{"compound": "MgGeP2O8", "space_group": "C2/m", "system": "-2% uniaxial strain along [001]", "method": "HSE06", "computed bandgap [eV]": 5.48}
{"compound": "Ge3S2Te", "space_group": "P-3m1", "method": "PBEsol", "remark": "doubtful: the gap is so narrow that the bands may be crossed or inverted", "computed bandgap [eV]": 0.05}